First-principles data

Formula; System; Theory; Remark; Result
2H-MoTe2 (P63/mmc) with a substitutional C_Te density of 5.4×10²⁰ cm⁻³ (2.08% of the Te sublattice); non-SOC calculation, bulk layered phase, ordered array of charge-neutral dopants, undoped lattice constants from r2SCAN+rVV10; r2SCAN on r2SCAN+rVV10 geometries; not checked against measurements; "doping-induced shift of the lowest level of the split conduction band edge -0.237 eV; unfolded spectral weight of the lowest component of the split conduction band minimum 20 %; ΔEC on doping, 2nd-lowest sublevel of the split edge 0.054 eV; spectral weight (split conduction band edge, 2nd-lowest level) 58 %; shift ΔE of the third-lowest CBM-derived level upon doping 0.132 eV; weight of the third-lowest level split from the CBM 8 %"
ZnO (P63mc) with Bi on 2.78% of the Zn sites (1.2×10²¹ cm⁻³); periodic array of neutral dopants, at the undoped r2SCAN lattice, no spin-orbit coupling; r2SCAN meta-GGA; not checked against measurements; "doping-induced shift of the lowest level of the split conduction band edge -1.537 eV; unfolded spectral weight of the lowest component of the split conduction band minimum 23 %; ΔEC on doping, 2nd-lowest sublevel of the split edge 0.362 eV; spectral weight (split conduction band edge, 2nd-lowest level) 73 %"
F-43m AlSb host with selenium incorporated at 3.12% of the antimony lattice positions (5.4×10²⁰ cm⁻³); periodic doping, neutral charge state, lattice vectors held at pristine r2SCAN+rVV10 values, SOC off; TASK on r2SCAN geometries; "not checked against measurements; its carriers are neither clearly free nor bound; the conduction band edge is ill-defined"; "doping-induced shift of the lowest level of the split conduction band edge -0.138 eV; unfolded spectral weight of the lowest component of the split conduction band minimum 56 %; ΔEC on doping, 2nd-lowest sublevel of the split edge 0.071 eV; spectral weight (split conduction band edge, 2nd-lowest level) 40 %"
C2/m β-Ga2O3 with 4.17% Se-for-Ga substitution (1.6×10²¹ dopants per cm³); periodic supercell, dopant charge state q = 0, site next to 4 O, undoped r2SCAN cell parameters, site point group m, SOC not included; LAK on r2SCAN geometries; "not checked against measurements; another form is close in energy, and other methods may prefer it"; "shift upon doping of the lowest component of the split minority-spin CBM -2.483 eV; spectral wt. (lowest CB-edge sublevel, minority spin) 14 %; dopant-induced shift ΔE of the second-lowest sublevel of the minority-spin conduction-band edge 0.293 eV; spectral weight of the second-lowest-energy component of the split conduction band minimum in the minority-spin channel 81 %"
W-substituted R3m InGaZnO4 (In-site fraction 4%, dopant density 4.9×10²⁰ cm⁻³); Ga and Zn in separate layers, periodic neutral dopants, undoped r2SCAN lattice, site symmetry 3m, no SOC; TASK on r2SCAN geometries; "not checked against measurements; dopant states pin the Fermi level, so the carrier count is an estimate"; "majority-spin energy shift due to doping of the lowest-lying state of the split conduction band bottom -0.060 eV; fraction of the majority-spin conduction-band-edge spectral weight in the lowest of its split levels 72 %; doping-induced shift of the second-lowest sublevel of the split conduction band edge (majority spin) 0.172 eV; spectral weight of the second-lowest component of the split conduction band edge, spin majority 28 %"